LAK + Boltzmann transport with a constant mean free path predicts that Pt2ZrIn (Fm-3m, no. 225) (r2SCAN structure) (remark: the same calculation in r2SCAN missed its lab check; the lattice has imaginary phonons at 295 K in one or more functionals) has an ordinary Hall coefficient for ωcτ ≪ 1 at 295 K (RH < 0 for electrons) of 0.065 ×10⁻¹⁰ m³/C. rev-vdW-DF2 gives WO((CH3)3CN) adsorbed on W(110) a nearest-neighbor distance from adsorbate W to surface W of 2.57 Å, a shortest interfacial N–W bond, adsorbate N to surface W of 2.02 Å, a shortest interfacial O–W bond, adsorbate O to surface W of 1.95 Å, a longest C-C bond length in the adsorbate of 1.54 Å, a d(W–N) in the adsorbate of 1.97 Å and a d(C–N) in the adsorbate of 1.47 Å. RPBE predicts that Ir (Fm-3m, no. 225) (in uniaxial strain normal to (110), lateral lattice held) (remark: past the first instability in r2SCAN) has a tensile stress (true) at 12% extension of 38.7 GPa, a tensile stress (true) at 15% extension of 40.4 GPa, a tensile stress (true) at 18% extension of 40.2 GPa and a tensile stress (true) at 21% extension of 39.0 GPa. LDA predicts that rocksalt-structured AlN with 4.17% of its cation sites taken by Ca and 2.08% by V (stress-free, one quasi-random Al45Ca2VN48 cell) (remark: not checked against measurements) has a unit-cell parameter a of 4.052 Å. LDA predicts that monolayer NbOI2 in the NbOI2-type structure (at +2% strain along the metal-oxygen chain axis with the other axis held, relaxed from a polar start) (remark: not checked against measurements) has a calculated energy gap of 0.77 eV. rev-vdW-DF2//r²SCAN+rVV10 predicts that the reaction Ga* + Htfac(g) → Ga(tfac)* + H* (on O) (tfac = trifluoroacetylacetonate) at a top Ga atom (originally bonded to 3 O) on clean β-Ga2O3(010) (1.37 nm² cell) (remark: not checked against measurements; the surface is metastable, as it has a lower form) has a reaction energy for uptake of the ligand of -2.76 eV. RPBE on rev-vdW-DF2 geometries gives one Pt atom on free-standing monolayer 1H-TaS2 with one S vacancy in the upper face (remark: the same calculation in r2SCAN+rVV10 missed its lab check) an E_ads at the most favorable site, referenced to the isolated atom, positive for binding of 4.97 eV, a relative energy of the permeation transition state (reference: isolated atom) of -2.10 eV, an energy change from an adatom on the pristine sheet to the most stable site of -1.90 eV and a ΔETS for passing through the sheet (ref. adatom on pristine sheet) of 0.98 eV. r2SCAN predicts that P at the bcc Mo Σ19 (116)[1-10] symmetric tilt boundary (substituting on the most compressed Mo site, one solute atom per 0.61 nm²) (remark: this method missed its lab check) has a solute segregation energy, referenced to a substitutional site in bulk Mo (negative values favour segregation) of -2.52 eV. RPBE//rev-vdW-DF2 predicts that the (100) face of Mo3Al (Pm-3n, no. 223) (outer planes as cut: Mo/AlMo2/Mo/AlMo2 at depths of 0.0/1.2/2.5/3.7 Å) (remark: not checked against measurements) has an electron work function of 3.94 eV. r²SCAN+rVV10 predicts that the reaction O-[C5H13O2Si]* + HfCl4 → O-HfCl3* + [C5H13O2Si]Cl at a full inhibitor layer of trimethoxy(propyl)silane (bound by Si(nPr)(OMe)3 + H* → SiC5H13O2* + CH4O; 1.6 per nm²), less one molecule per cell, on a-Ta2O5 with an OH site density of 4.7 sites/nm² (1.27 nm² cell) (remark: not checked against measurements; one patch of a glass that a learned potential made; the slab has a lower form) has an energy of the transition state with respect to the separated reactants of 0.56 eV, an Ea from the adsorbed state of 2.41 eV, an energy change of reaction from isolated reactants to adsorbed products of -1.00 eV and a reaction energy between isolated reactants and isolated products of 0.05 eV. optB88-vdW//rev-vdW-DF2 gives Al(N(CH3)2)3 on Al-terminated Al3Ta(110) (remark: the same calculation in rev-vdW-DF2 missed its lab check on binding energies) an adsorption free energy in the harmonic approximation at 200 °C and 10 Pa of -1.41 eV, an adsorption free energy in the harmonic approximation at 300 °C and 10 Pa of -1.09 eV and an adsorption free energy in the harmonic approximation at 400 °C and 10 Pa of -0.77 eV. RPBE//r²SCAN+rVV10 gives the reaction O(surface) + F2(g) → 2 F(surface) + 1/2 O2(g) on fluorine-modified amorphous HfO2 (bare starting surface, 5.0 substitutions/nm², each replacing one O with 2 F) (1.20 nm² cell) (remark: not checked against measurements; a rebuilt layer, which a real surface needn't reach; one patch of a glass that a learned potential made) a coverage-averaged reaction energy, 0 → this coverage of -4.68 eV.